At the PBE level, NiCu3 (C2/m) (+2.25% biaxial strain in the (001) plane) shows a density of states within about 0.2 eV of the Fermi energy of 0.524 states/eV per atom.
At the PBEsol level, Mg₃FeS₈ (R3̄) (-4.5% biaxial strain in the (11-20) plane, other dimensions held) shows a mean NN distance of 2.185 angstrom, a shortest bond length from Fe to its first coordination sphere of 2.211 angstrom and a distance from iron to the furthest atom in its first coordination sphere of 2.250 angstrom.